DFT results

Within PBEsol, the band of the scissor of CH2 bonded to C and three Ru (one mode per cell) at the reacting site before the step Et* + H* → C2H6 (earlier: C2H6 dissociates at a bond to H) on Ru(0001) with no preadsorbed species (1.0 nm² cell) (remark: such values missed their lab check in r2SCAN+rVV10) is found to have a harmonic normal-mode frequency of 1046 cm^-1.
The complex formed by the H interstitial and N incorporated on the O sublattice (Hᵢ–N_O) in alpha-quartz SiO₂ (charge 0, C1 symmetry, local vibrational mode: the 2nd highest of 3, a bend or wag of H across its bond to N) was studied in PBEsol at r²SCAN's lattice (remark: may lie within the host's longitudinal optical band), where its mode frequency (harmonic) equals 1214 cm^-1.
The complex formed by the N interstitial and N incorporated on the C sublattice (Nᵢ–N_C) in 4H-SiC (4H polytype, charge 0, Cs symmetry, local vibrational mode: the highest of 5, shared by the defect's N and N) was studied in PBEsol at r²SCAN's lattice, where its mode frequency (harmonic) equals 1224 cm^-1.
Within PBEsol at r²SCAN's lattice, the complex formed by the H interstitial and the H interstitial (Hᵢ–Hᵢ) in theta-Al₂O₃ (charge 0, Cs symmetry, local vibrational mode: the highest of 5, mainly a stretch of H-H) is found to have a mode frequency (harmonic) of 4113 cm^-1.